triclinic C7H7KO6S (P-1) / r²SCAN+rVV10 / elastic stiffness constant C45 3.5 GPa / elastic stiffness constant C46 -2.0 GPa / elastic stiffness constant C56 -1.6 GPa